Task: estimate the rev-vdW-DF2//r²SCAN+rVV10 result for EtOH adsorbed on fluorinated wurtzite ZnO(0001), with 5.6 bridging F per nm² (coverage 0.92 per nm², intact) (remark: not checked against measurements; the slab has an unscreened polarization field; a bond of the surface opens).
Answer: adsorption energy E_ads (negative = exothermic) -1.24 eV

Task: estimate the r²SCAN on r²SCAN+rVV10 geometries result for a surface Si atom (bonded to 3 Ge, and to Cl of the adsorbate; 0.6 Å below the adsorbate-free surface's top heavy atom) beside intact adsorbed TaCl5 on bare Si0.5Ge0.5(100), with buckled dimers (p(2×2)) (coverage 0.82 per nm²) (remark: one random arrangement of the alloy; partly dissociated, with a bond stretched by over 18%).
Answer: Bader charge on Si in the ground state 0.72 e and final-state Bader charge of Si, including the core-hole charge -0.04 e

Task: estimate the HISS result for near-interface N_O in an a-Al2O3/a-InGa3Zn2O8 stack (0.2 Å into the a-InGa3Zn2O8 from interface 1) (remark: one site in one model; a metastable level in HSE06; the same calculation in HSE06 missed its lab check).
Answer: +1/0 trap level above the valence band edge of amorphous InGa3Zn2O8 2.67 eV

Task: estimate the PBEsol ΔSCF on r²SCAN+rVV10 geometries result for an N atom (in a molecule with no bond to the surface; bonded to 2 C and Mo; accepting an H bond from N; one of 2 alike) of intact adsorbed Mo(NtBu)2(NMe2)2 on β-Si3N4(0001) with 6.0 NH2 and 6.0 NH per nm² (coverage 0.67 per nm²) (remark: its lab check passed, but had no case like this).
Answer: N 1s binding energy (referenced to the vacuum level of the adsorbate-free surface, calibrated to one measured line) 402.67 eV and E_B(N 1s) − E_B(substrate N 1s) 2.12 eV